First-principles data

Q: What does r2SCAN+rVV10 give for wurtzite Al<sub>0.67</sub>Sc<sub>0.33</sub>N(0001) sandwiched between short-circuited B-terminated ZrB<sub>2</sub>(0001) electrodes (8 cation planes thick, ordered alloy with zigzag chains of the rarer cation, AlB2-type ZrB2 strained to fit the film, abrupt single-domain model, at the interface that the polarization points toward) (remark: not checked against measurements)?
A: The interfacial Al–B contact density (Al in the film, B in the electrode) is 7.2 per nm², the shortest contact distance between film Al and electrode B atoms is 2.28 Å, the mean interfacial bond length between film Al and electrode B is 2.28 Å, the interfacial Sc–B contact density (Sc in the film, B in the electrode) is 10.9 per nm², the shortest contact distance between film Sc and electrode B atoms is 2.45 Å and the mean interfacial bond length between film Sc and electrode B is 2.83 Å.

Task: estimate the CCSD(T)//PBE0-D3(BJ) result for the gas-phase reaction Rh(hfac)(CO)2 → Rh(hfac)(CO) + CO (hfac: hexafluoroacetylacetonate) (remark: not checked against measurements).
Answer: molar enthalpy of reaction at 298 K 220.6 kJ/mol

Task: estimate the scalar-relativistic Hartree-Fock result for an isolated pair of neutral O and Os atoms (lowest electronic state found, relative to the separate atoms) (remark: not checked against measurements).
Answer: interatomic potential at 0.5 Å 899.1 eV, interatomic potential at 0.6 Å 488.4 eV and interatomic potential at 0.7 Å 268.1 eV

Q: What does r2SCAN meta-GGA give for interstitial H at the tetragonal MoSi<sub>2</sub>(110)/Si-terminated 3C-SiC(111) coincidence interface (one solute atom per 0.71 nm², matched at 4:9 surface cells, rotated by 0.1°, SiC strained by -2% and -2.3%) (remark: not checked against measurements; an idealized interface, with no sites tried inside the SiC)?
A: The energy of the solute at its most stable segregation site minus that at an interstitial site in bulk MoSi<sub>2</sub> is -1.29 eV.

Task: estimate the HSE06-D3//r2SCAN+rVV10 result for NF<sub>3</sub>/m-ZrO<sub>2</sub>(-111) (clean surface) (coverage 0.75 per nm², intact) (remark: not checked against measurements; at best metastable, as a reacted form is lower in r2SCAN+rVV10).
Answer: E<sub>ads</sub> (negative for stable adsorption) -0.38 eV

Task: estimate the rev-vdW-DF2//r2SCAN+rVV10 result for the removal of one surface atom as MoO3(g) on monolayer MoS2, after replacing 5.7 S per nm² by O (1.40 nm² cell) (remark: not checked against measurements; an upper bound).
Answer: E<sub>removal</sub> (easiest site found, any ligands from the surface) 11.84 eV

Q: What does rev-vdW-DF2 give for SiF<sub>3</sub>CH<sub>3</sub>(ads) on NiSi(111) with Ni/Si termination?
A: The length of the C–H bond in the adsorbed state is 1.10 Å, the length of the C–Si bond in the adsorbed state is 1.83 Å and the maximum Si-F bond length within the adsorbate is 1.60 Å.

Q: What does LC-ωPBE-D3(BJ)/SMD//B3LYP-D4 with no outer waters give for the aqueous conversion of [Cu(C2H3O2)(H2O)] (linear, singlet, ligand bound by 1 carboxyl O) to [Cu(C2H3O2)(H2O)2] (T-shaped, singlet, ligand bound by 1 carboxyl O) (balanced by liquid water; ligand, in any protonation state: acetate) (remark: not checked against measurements)?
A: The change in standard Gibbs free energy at 25 °C is 8.1 kJ/mol.